Computed values

Lu3C2 (P-3m1) (constrained to the Sc3C2 lattice) was studied in PET-MAD-S 1.6 (machine-learned potential) (remark: doubtful: it relaxed to a cell whose proportions differ from the given one's by over 8%), where its elastic stiffness constant C44 equals 64.28 GPa, its Hill-averaged Poisson ratio equals 0.292, its vL (polycrystal) equals 4.145 km/s, its S-wave velocity of the polycrystalline material equals 2.246 km/s and its Debye temperature from elastic wave velocities equals 299.4 K.
Within MACE-MPA-0 (machine-learned potential), CaTa2O6 (P4/mmm) (on the lattice of SrTa2O6) is found to have an elastic stiffness constant C44 of 58.13 GPa, a Hill-averaged Poisson ratio of 0.291, a vL (polycrystal) of 6.684 km/s, a S-wave velocity of the polycrystalline material of 3.630 km/s and a Debye temperature from elastic wave velocities of 499.1 K.
OsMn2Al3 (P4/mmm) was studied in SevenNet-0 (machine-learned potential), where its elastic stiffness constant C44 equals 82.31 GPa and its Hill-averaged Poisson ratio equals 0.316.
In5NAs4 (I4/mmm) was studied in PET-OMat-S (machine-learned potential), where its elastic stiffness constant C44 equals 16.63 GPa, its Hill-averaged Poisson ratio equals 0.321, its vL (polycrystal) equals 3.561 km/s, its S-wave velocity of the polycrystalline material equals 1.829 km/s and its Debye temperature from elastic wave velocities equals 217.5 K.
Within MACE-MPA-0 (machine-learned potential), Sr2AuAl (R3m) is found to have an elastic stiffness constant C44 of 8.18 GPa, a Hill-averaged Poisson ratio of 0.288, a vL (polycrystal) of 2.612 km/s, a S-wave velocity of the polycrystalline material of 1.426 km/s and a Debye temperature from elastic wave velocities of 143.5 K.
Within SevenNet-0 (machine-learned potential), Hg2Mg5S7 (I-4m2) is found to have an elastic stiffness constant C44 of 26.70 GPa, a Hill-averaged Poisson ratio of 0.338, a vL (polycrystal) of 4.583 km/s, a S-wave velocity of the polycrystalline material of 2.266 km/s and a Debye temperature from elastic wave velocities of 261.9 K.
Within MACE-MPA-0 (machine-learned potential), CaRh2Sn7 (I4/mmm) is found to have an elastic stiffness constant C44 of 19.06 GPa, a Hill-averaged Poisson ratio of 0.331, a vL (polycrystal) of 3.584 km/s, a S-wave velocity of the polycrystalline material of 1.803 km/s and a Debye temperature from elastic wave velocities of 208.7 K.
KInBr3 (R-3) was studied in SevenNet-l3i5 (machine-learned potential), where its elastic stiffness constant C44 equals 4.75 GPa, its Hill-averaged Poisson ratio equals 0.355, its vL (polycrystal) equals 2.504 km/s, its S-wave velocity of the polycrystalline material equals 1.185 km/s and its Debye temperature from elastic wave velocities equals 118.5 K.
Cs2CeI6 (P-3m1) was studied in PET-OMat-S (machine-learned potential), where its elastic stiffness constant C44 equals 2.51 GPa, its Hill-averaged Poisson ratio equals 0.265, its vL (polycrystal) equals 1.640 km/s, its S-wave velocity of the polycrystalline material equals 0.928 km/s and its Debye temperature from elastic wave velocities equals 83.17 K.
Within MACE-MPA-0 (machine-learned potential), Cd3Be2SSe4 (R3m) is found to have an elastic stiffness constant C44 of 13.66 GPa, a Hill-averaged Poisson ratio of 0.350, a vL (polycrystal) of 4.061 km/s, a S-wave velocity of the polycrystalline material of 1.950 km/s and a Debye temperature from elastic wave velocities of 226.8 K.
TiCo2Al (P4/mmm) was studied in DFT (r2SCAN) (remark: doubtful: differences from other cells or methods may come from unequal k-meshes, smearings or other settings), where its elastic stiffness constant C44 equals 107.9 GPa.
RhPt8 (I4/mmm) was studied in MACE-MPA-0 (machine-learned potential), where its elastic stiffness constant C44 equals 77.04 GPa, its Hill-averaged Poisson ratio equals 0.389, its vL (polycrystal) equals 4.067 km/s, its S-wave velocity of the polycrystalline material equals 1.735 km/s and its Debye temperature from elastic wave velocities equals 234.0 K.
Within PET-OMAD-S (machine-learned potential), Ta2NbSiC4 (P3m1) is found to have an elastic stiffness constant C44 of 51.92 GPa, a Hill-averaged Poisson ratio of 0.344, a vL (polycrystal) of 6.031 km/s, a S-wave velocity of the polycrystalline material of 2.941 km/s and a Debye temperature from elastic wave velocities of 417.6 K.
Within r2SCAN+D3(BJ), SnTe2 (P6_3mc) is found to have an elastic stiffness constant C44 of 7.89 GPa and a Hill-averaged Poisson ratio of 0.330.
Fe2CoNi (P4/mmm) was studied in SevenNet-0 (machine-learned potential), where its elastic stiffness constant C44 equals 83.17 GPa, its Hill-averaged Poisson ratio equals 0.383, its vL (polycrystal) equals 5.329 km/s, its S-wave velocity of the polycrystalline material equals 2.320 km/s and its Debye temperature from elastic wave velocities equals 346.7 K.
ordered Hg0.5Mg0.5Se0.5Te0.5 (P-4m2) was studied in PET-OMat-S (machine-learned potential), where its elastic stiffness constant C44 equals 19.25 GPa, its Hill-averaged Poisson ratio equals 0.335, its vL (polycrystal) equals 3.211 km/s, its S-wave velocity of the polycrystalline material equals 1.600 km/s and its Debye temperature from elastic wave velocities equals 168.3 K.
Bi2STeH2 (P-3m1) was studied in SevenNet-l3i5 (machine-learned potential), where its elastic stiffness constant C44 equals 34.88 GPa, its Hill-averaged Poisson ratio equals 0.355, its vL (polycrystal) equals 3.733 km/s, its S-wave velocity of the polycrystalline material equals 1.768 km/s and its Debye temperature from elastic wave velocities equals 221.9 K.
Within SevenNet-0 (machine-learned potential), Ta4Nb5 (P-3m1) is found to have an elastic stiffness constant C44 of 18.69 GPa, a Hill-averaged Poisson ratio of 0.476, a vL (polycrystal) of 4.058 km/s, a S-wave velocity of the polycrystalline material of 0.874 km/s and a Debye temperature from elastic wave velocities of 112.9 K.
WTa5Ti2 (P-4m2) was studied in MACE-MPA-0 (machine-learned potential), where its elastic stiffness constant C44 equals 36.56 GPa, its Hill-averaged Poisson ratio equals 0.353, its vL (polycrystal) equals 4.111 km/s, its S-wave velocity of the polycrystalline material equals 1.960 km/s and its Debye temperature from elastic wave velocities equals 250.6 K.
CsHg4Bi3 (P4/mmm) was studied in PET-OMat-S (machine-learned potential), where its elastic stiffness constant C44 equals 10.89 GPa, its Hill-averaged Poisson ratio equals 0.374, its vL (polycrystal) equals 2.132 km/s, its S-wave velocity of the polycrystalline material equals 0.955 km/s and its Debye temperature from elastic wave velocities equals 98.23 K.
YHf4Fe5 (P4/mmm) was studied in PET-OMat-S (machine-learned potential), where its elastic stiffness constant C44 equals 52.65 GPa, its Hill-averaged Poisson ratio equals 0.295, its vL (polycrystal) equals 4.625 km/s, its S-wave velocity of the polycrystalline material equals 2.492 km/s and its Debye temperature from elastic wave velocities equals 329.2 K.
Within DFT-PBEsol, CsCl-type ScAg is found to have an elastic stiffness constant C44 of 48.32 GPa, a Hill-averaged Poisson ratio of 0.350, a vL (polycrystal) of 4.506 km/s, a S-wave velocity of the polycrystalline material of 2.164 km/s and a Debye temperature from elastic wave velocities of 269.8 K.
Within PET-MAD-S 1.6 (machine-learned potential), Cd3MgS3Se (P4/mmm) is found to have an elastic stiffness constant C44 of 37.48 GPa, a Hill-averaged Poisson ratio of 0.287, a vL (polycrystal) of 4.825 km/s, a S-wave velocity of the polycrystalline material of 2.636 km/s and a Debye temperature from elastic wave velocities of 320.4 K.
ordered YAs0.5P0.5 (P4/mmm) was studied in SevenNet-0 (machine-learned potential), where its elastic stiffness constant C44 equals 27.41 GPa, its Hill-averaged Poisson ratio equals 0.291, its vL (polycrystal) equals 5.120 km/s, its S-wave velocity of the polycrystalline material equals 2.780 km/s and its Debye temperature from elastic wave velocities equals 320.0 K.